Simulation summary

With r²SCAN on r²SCAN+rVV10 geometries, we obtain for a C atom (in C2H5; bonded to 2 H and C, and to Si of the surface) of reacted GaEt3 (split into C4H10ClGa (with Cl from the slab, with no bond to the surface) and C2H5 (on Si)) on (2×1)-reconstructed Si(100) surface with each dimer atom capped by one Cl (coverage 0.85 × 10¹⁴ cm⁻²) (remark: other products may be lower) a net Bader charge of the carbon atom in the ground state of -0.67 e, a C Bader charge (core-hole state, incl. hole charge) of -1.41 e and a number of electrons gained by the adsorbate on core-hole formation from Bader analysis, which overestimates the charge transfer of 0.32.

Calculations on N on O's site in amorphous In-Ga oxide (In:Ga = 1:5) (at an O site originally bonded to Ga at 1.82 Å, Ga at 1.85 Å, In at 2.13 Å) with DD-PBE0 (remark: a learned potential made the glass; not checked against measurements, and a related check on crystals missed; a single hole may be bound too weakly; one site in one model) yield an effective two-electron correlation energy (U_eff) of 0.59 eV.

With HSE06 on r²SCAN geometries, we obtain for an O atom (bonded to 1 In, 2 Ga and 1 Zn at 1.89 to 2.45 Å) in amorphous mixed oxide of indium, gallium and zinc in the atomic proportions 2:2:1 (pristine, quenched model 4) (remark: such values missed their lab check; a learned potential made the glass) a ¹⁷O QCC (C_Q) of 3.71 MHz.

Calculations on the surface step Al(CH3)2* + TaF5* → Al(CH3)2F* + TaF4* on the aluminum-terminated (110) face of Al3Ta with RPBE//rev-vdW-DF2 (remark: this method puts whole depositions too far uphill) yield a surface reaction energy ΔE, each adsorbate in its own cell of -0.82 eV.

Calculations on Br adsorbed on clean Cu(100), coverage 15.8 nm⁻² (A = 1.01 nm² per surface cell) with r²SCAN+rVV10 (remark: a rebuilt layer, which a real surface needn't reach) yield a ⟨q_Bader⟩, added Br, CN_Cu = 3 of -0.48 e and an average Br-Cu distance for added Br with 3 bonded Cu neighbors of 2.441 Å.

With r²SCAN-D4//ωB97X-D3(BJ), we obtain for the gas-phase reaction of Ir(acac)(CO)2 with SiCl4 to give IrCl(CO)2 and SiCl3OC(CH3)(CHC(CH3)(O)) by ligand exchange (acac: acetylacetonate) (remark: not checked against measurements) an enthalpy change at 298 K from the separated reactants to the singlet activated complex of step 2 of 2 of 55.9 kJ/mol.

With HSE06 on r²SCAN geometries, we obtain for an O atom (bonded to 1 In, 1 Ga and 1 Zn at 1.82 to 2.13 Å) in amorphous InGaZnO4 generated with a cooling rate of 3 K/ps (pristine, quenched model 3) (remark: such values missed their lab check; a learned potential made the glass) a ¹⁷O QCC (C_Q) of 4.73 MHz.

With transition-state theory on rev-vdW-DF2//r²SCAN+rVV10, we obtain for the reaction Ga(C2H5)3(g) + H* → Ga(C2H5)2* + C2H6(g) (exchange with a surface group; the molecule's C atom bonds to the surface group's H atom, and the rest of the molecule stays on the surface) at a surface N atom on H-precovered AlN(000-1) (H adatoms at 0.75 per surface atom, 1.00 nm² cell) (remark: not checked against measurements) a log₁₀ of the first-order rate constant for reaction from the adsorbed state, in s⁻¹, at 1100 °C of 9.4, a log₁₀ of the first-order rate constant for reaction from the adsorbed state, in s⁻¹, at 1350 °C of 10.0 and a log₁₀ of the first-order rate constant for reaction from the adsorbed state, in s⁻¹, at 1600 °C of 10.4.

Calculations on an H atom (neighbours In at 1.78 Å (which has 3 O), In at 2.10 Å (4 O); nearest O at 2.60 and 2.68 Å) at an O vacancy holding two H (charge 0; as two H on metals; the missing O was bonded to 4 In; nearest metals In at 2.0 Å, In at 2.1 Å, In at 2.9 Å, In at 3.2 Å and In at 3.6 Å) in amorphous In2O3 with HSE06 on r²SCAN geometries (remark: such values missed their lab check, which had only other elements; a learned potential made the glass; the structure isn't a minimum in HSE06) yield a nuclear quadrupole coupling constant C_Q of ²H of 0.060 MHz and a quadrupolar asymmetry of 0.21.

Calculations on atomic F adsorbed on hydroxylated monoclinic HfO2(-111), with 2.3 terminal OH, 2.3 bridging OH and 2.3 H2O per nm² (coverage of 0.76 × 10¹⁴ cm⁻²) with RPBE-D3//r²SCAN+rVV10 (remark: not checked against measurements) yield an adsorption energy (negative if bound) of -2.52 eV and an adsorption energy relative to ½ F2 of -1.54 eV.

Calculations on a C atom (in a molecule with no bond to the surface; bonded to H, C and N; one of 2 alike) of intact adsorbed imidazole on amorphous SiO2 with a surface OH density of 4.1 nm⁻² (coverage 0.69 × 10¹⁴ cm⁻²) with r²SCAN on r²SCAN+rVV10 geometries (remark: one small patch, and a learned potential made the glass; the surface is metastable, as it has a lower form) yield a net Bader charge of the carbon atom in the ground state of 0.37 e, a C Bader charge (core-hole state, incl. hole charge) of -0.79 e, a number of electrons gained by the adsorbate on core-hole formation from Bader analysis, which overestimates the charge transfer of 0.08 and a range of initial-state C 1s core-level shifts among like atoms (max − min) of 0.29 eV.

With DFT-r2SCAN, we obtain for an N-Si2Ga dangling bond near the polar Al0.25Ga0.75N/Si3N4 interfaces (1.1 Å into the amorphous Si3N4 from interface 1, the metal face, (0001), of Al0.25Ga0.75N against Si3N4) (remark: one site in one model; the same calculation in HSE06 missed its lab check) a disproportionation energy U_eff for 2 D^q → D^(q+1) + D^(q−1), q = 0 of 0.62 eV.

With DFT-PBEsol, we obtain for the vacancy-mediated Ta self-diffusion jump in ditantalum silicide (#140) (3.23 Å hop along (0, -0.33, 0.5) in fractional coordinates) (remark: not checked against measurements) an activation barrier for the jump of 4.48 eV.

Calculations on the reaction Si-C + H2O → Si-OH + H-C of one molecule with one Si-C bond in a-SiBCN containing 8 at.% H (Si28B24N54C8H10 cell) (transition state for one representative 1.81 Å Si–C bond, attacked Si coordinated by 2 N and 2 C, leaving C by 2 B and 2 Si at 81°, 104° and 132° to that bond) with r²SCAN+rVV10 (remark: the glass is a bond-switching model; other bonds change too; the attacked bond doesn't fully break) yield a magnitude of the imaginary frequency with all other glass atoms fixed of 380 cm^-1, an interatomic distance from the attacked Si center to the leaving-group C of 1.90 Å, a separation between the Si under attack and the incoming molecule's O of 1.95 Å, a distance d(O–H) between the molecule's O and the H being transferred of 1.39 Å and a r(leaving C···transferred H) of 1.19 Å.

Calculations on the gas-phase dissociation Ir(EtCp)(C2H4)⁺ → Ir(EtCp) + C2H4⁺ with ωB97M-V//ωB97X-D3(BJ) (remark: not checked against measurements) yield a D(0 K) of 6.52 eV.

With r²SCAN on r²SCAN+rVV10 geometries, we obtain for an S atom (bonded to 2 O, and to O of the surface) of intact adsorbed SO2 on Ir(111) surface with a 1/4 ML (2×2) oxygen overlayer in fcc hollow sites (coverage 0.98 × 10¹⁴ cm⁻²) (remark: a bond of the surface opens) a net Bader charge of the sulfur atom in the ground state of 2.56 e, a S Bader charge (core-hole state, incl. hole charge) of 1.90 e and a number of electrons gained by the adsorbate on core-hole formation from Bader analysis, which overestimates the charge transfer of 0.97.